Simulation summary

## Ni4AlSi2 (P21/m)
r²SCAN results
Ni 3d orbital occupancy per atom: 8.9
centre of gravity of the occupied Ni 3d states with respect to the Fermi energy: -2.49 eV
Al 3p orbital occupancy per atom: 2.3
centre of gravity of the occupied Al 3p states with respect to the Fermi energy: -4.69 eV
Si 3p orbital occupancy per atom: 3.0
centre of gravity of the occupied Si 3p states with respect to the Fermi energy: -4.83 eV

## Ge$_{3}$NaSbTe$_{5}$ (R3m)
r2SCAN+rVV10 results
Te 5s orbital occupancy per atom: 1.8
occupied Te 5s band center relative to the valence band maximum: -11.15 eV
Te 5p orbital occupancy per atom: 4.3
occupied Te 5p band center relative to the valence band maximum: -2.63 eV

## MgNi$_{4}$Sn$_{5}$ (C2/m)
r²SCAN results
Ni 3d orbital occupancy per atom: 9.0
centre of gravity of the occupied Ni 3d states with respect to the Fermi energy: -2.22 eV
Sn 5s orbital occupancy per atom: 1.5
centre of gravity of the occupied Sn 5s states with respect to the Fermi energy: -8.20 eV
Sn 5p orbital occupancy per atom: 2.9
centre of gravity of the occupied Sn 5p states with respect to the Fermi energy: -4.19 eV

## Cu$_{3}$Hf$_{4}$O$_{12}$Sr (Im-3)
r2SCAN+U results
Cu 3d orbital occupancy per atom: 9.2
occupied Cu 3d band center relative to the valence band maximum: -3.31 eV
Hf 5d orbital occupancy per atom: 1.7
occupied Hf 5d band center relative to the valence band maximum: -3.40 eV
O 2p orbital occupancy per atom: 5.0
occupied O 2p band center relative to the valence band maximum: -2.43 eV

## Nb4C2BiS (P-6m2)
r²SCAN results
Nb 4d orbital occupancy per atom: 4.1
centre of gravity of the occupied Nb 4d states with respect to the Fermi energy: -3.68 eV
C 2p orbital occupancy per atom: 3.2
centre of gravity of the occupied C 2p states with respect to the Fermi energy: -4.79 eV
Bi 6s orbital occupancy per atom: 1.7
centre of gravity of the occupied Bi 6s states with respect to the Fermi energy: -11.83 eV

## CaFe$_{4}$La$_{3}$O$_{12}$ (Pm)
r2SCAN+U results
La 5d orbital occupancy per atom: 1.2
centre of gravity of the occupied La 5d states with respect to the Fermi energy: -3.32 eV
La 4f orbital occupancy per atom: 0.2
centre of gravity of the occupied La 4f states with respect to the Fermi energy: -2.41 eV
Fe 3d orbital occupancy per atom: 5.6
centre of gravity of the occupied Fe 3d states with respect to the Fermi energy: -5.92 eV

## Cl$_{6}$TaTl (C2/c)
r2SCAN+rVV10 results
Tl 6s orbital occupancy per atom: 2.0
occupied Tl 6s band center relative to the valence band maximum: -2.55 eV
Tl 6p orbital occupancy per atom: 0.7
Ta 5d orbital occupancy per atom: 3.2
Cl 3p orbital occupancy per atom: 5.3
occupied Cl 3p band center relative to the valence band maximum: -1.58 eV

## K2PuAl2Sb4 (C2/m)
r2SCAN+rVV10 results
K 3p orbital occupancy per atom: 6.0
occupied K 3p band center relative to the valence band maximum: -14.51 eV
Pu 6d orbital occupancy per atom: 2.4
Pu 5f orbital occupancy per atom: 5.3
occupied Pu 5f band center relative to the valence band maximum: -1.07 eV
Al 3p orbital occupancy per atom: 1.9